Calculated properties

Within r²SCAN, Zr₄MnIr₃ in I4/mmm, No. 139 is found to have a mean combined spin moment of each Mn atom and the polarization it induces of 3.12 μB.
Within r2SCAN+rVV10, TlAgTcBr6 in P312 is found to have a mean combined spin moment of each Tc atom and the polarization it induces of 3 μB.
CaFeGaO4 in Cmcm was studied in r2SCAN+U, where its mean combined spin moment of each Fe atom and the polarization it induces equals 5 μB.
Rb2Cu2Si8O19 in P21/m was studied in r2SCAN+U, where its mean combined spin moment of each Cu atom and the polarization it induces equals 1 μB.
Within r²SCAN, PdHfF₆ in P3̄1c, No. 163 is found to have a mean combined spin moment of each Pd atom and the polarization it induces of 2 μB.
Within r²SCAN, Sr₆Ir(CN₂)₂N₃ in P2₁2₁2, No. 18 is found to have a mean combined spin moment of each Ir atom and the polarization it induces of 1.88 μB.
Within r²SCAN, orthorhombic Pr₂NiO₄ in Cmce, No. 64 is found to have a mean combined spin moment of each Ni atom and the polarization it induces of 1.82 μB.
Within r2SCAN+U, MgCo3MnO8 in C2 is found to have a mean combined spin moment of each Mn atom and the polarization it induces of 3 μB.